First-principles data

YZr2B6 (P6/mmm) by MACE-MPA-0 (machine-learned potential) -> energy of formation -0.85 eV/atom
Al2 Cd1 Te4 (P4/nbm, no. 125) by LDA (remark: doubtful: it includes the strain energy of another functional's geometry) -> energy of formation -0.20 eV/atom
Sr2CuO3 (Immm), +2.4% biaxial strain in the (001) plane, other dimensions held by SevenNet-0 (machine-learned potential) (remark: without LO-TO splitting) -> top optical phonon 454 cm-1
Pt1 Rh1 (Pmmn, no. 59) by WC -> calculated band gap 0.00 eV
hexagonal close-packed Ti, uniaxial [11-20] strain of +1% by MEAM (force field) -> energy relative to the unstrained cell 0.647 meV/atom, uniaxial stress, positive in tension 1.164 GPa
Hg1 Ta3 (Pm-3n, no. 223) by SCAN -> volume 17.8 Å³/atom
3C-AlN, uniaxial [111] strain of -1.5% by LDA -> energy relative to the unstrained cell 3.176 meV/atom, uniaxial stress, positive in tension -6.704 GPa
BaAgAuSe2 (Cmme), on the lattice of BaAgAuS2 by HSE06 -> calculated smallest direct gap 1.302 eV